DFT results

We ran r²SCAN+rVV10 on the reaction Si-O + HF → Si-F + H-O of one molecule with one Si-O bond in Zn2SiO4 (amorphous) (single site picked for low TS energy, d(Si–O) = 1.64 Å, attacked Si coordination 4 O, leaving O coordination 1 Si + 2 Zn, angles to the bond at that O = 108°, 125°) (remark: this method missed its lab check on reaction energies; a learned potential made the glass; other bonds change too; the search is unsure in glasses with a metal; includes a lasting rearrangement of the glass) and found that its reaction energy relative to the gas-phase molecule and the pristine glass (negative = exothermic) is -0.59 eV.
We ran RPBE//rev-vdW-DF2 on the dissociation of adsorbed RuH2(PF3)4 into adsorbed RuH2(PF3)3 and PF3 on the Al-terminated RuAl(100) surface (remark: this method puts whole depositions too far uphill; an adsorbate has partly split) and found that its Δ_rE for separately adsorbed species is -2.02 eV.
When CH2CHCCH* → CH2CHCC* + H* on Ru(10-15) is calculated with RPBE//rev-vdW-DF2 (remark: not checked against measurements), the Δ_rE for separately adsorbed species is -0.57 eV.
We ran RPBE//r²SCAN+rVV10 on the etch step (*Si)GeF3 + *Si-F → *Si + *Si + GeF4(g) (GeF4 leaving, with a neighbour's F; once the site has reacted with 2 F2) on Si0.5Ge0.5(100) (2×1) reconstruction with one F on each atom of the dimers (one Ge at the site coordinated before the step to F at 1.70, 1.74 and 1.75 Å and Si at 2.38 Å, 1.22 nm² simulation cell) (remark: r2SCAN+rVV10 missed its lab check on desorption; one random arrangement of the alloy; other bonds change too) and found that its energy of reaction with the products at infinite separation is 0.99 eV and its desorption energy of the gaseous reaction product is -0.31 eV.
When the reaction Al(CH3CH(CH2)CH3)(CH3CH(CH3)O)* → Al(CH3CH(CH2)CH3)* + CH3CH(CH3)O* on Al-terminated γ-TiAl(110) is calculated with RPBE//rev-vdW-DF2 (remark: this method puts whole depositions too far uphill), the Δ_rE for separately adsorbed species is 0.14 eV.
We ran HSE06-D3(BJ)//r²SCAN+rVV10 with a ωB97M-V cluster correction on the reaction SiCl2(g) → SiCl2* (addition to dangling bonds; the Si atom bridges the two sites) at two bonded surface atoms (bare Si and bare Si) on otherwise H-passivated Si(110) surface (1.25 nm² supercell) (remark: not checked against measurements) and found that its reaction energy relative to the separated reactants is -2.06 eV.
We ran optB88-vdW//r²SCAN+rVV10 on the reaction MoO2Cl2 → MoO2Cl* + Cl* at a full inhibitor layer of butanoic acid (bound by nPrCOOH → C4H7O* + O* + ½ H2; 3.9 per nm²) on clean molybdenum (110) surface (surface cell area 1.54 nm²) (remark: not checked against measurements; the inhibitors move aside, over an unknown barrier) and found that its ΔE_rxn (separated reactants → adsorbed products) is -1.34 eV.
When the reaction SiH2SiH2* → 2 SiH2* on Co/Si-terminated CoSi(100) precovered with 12.8 Si per nm² (supercell area of 1.17 nm²) is calculated with r²SCAN+rVV10//rev-vdW-DF2 (remark: not checked against measurements; the surface itself rearranges; the slab's lower magnetic state isn't used), the Δ_rE for separately adsorbed species is 0.03 eV.